Simulation summary

Calculations on AlCu2Ti (P63/mmc) (ε_biax = +1.5% in the (0001) plane) with r2SCAN meta-GGA yield a strain normal to the (0001) plane of -0.719 %. Calculations on CdCl6K4 (R-3c) (ε_biax = -3% in the (0001) plane) with HSE06 hybrid DFT yield a strain normal to the (0001) plane of 1.830 %. Calculations on GeIn4STe6 (P-3m1) (-1% biaxial strain in the (0001) plane) with r2SCAN+rVV10 yield a strain normal to the (0001) plane of 0.985 %. With GGA-PBEsol, we obtain for Co4FeGa3 (R-3m) (ε_biax = -3% in the (0001) plane) a strain normal to the (0001) plane of 2.482 %. Calculations on NiAg2CuIn2 (P3m1) (-1.5% biaxial strain in the (0001) plane) with r2SCAN meta-GGA yield a strain normal to the (0001) plane of 1.559 %. Calculations on Bi2CoHf3Zr3 (P-62m) (ε_biax = -0.5% in the (0001) plane) with r2SCAN meta-GGA yield a strain normal to the (0001) plane of 0.485 %. Calculations on Al5GaInP7 (R3m) (ε_biax = -1% in the (0001) plane) with HSE06 hybrid DFT yield a strain normal to the (0001) plane of 0.526 %. With HSE06 hybrid DFT, we obtain for CdZn4S2Se3 (R3m) (+1.2% biaxial strain in the (0001) plane) a strain normal to the (0001) plane of -0.809 %.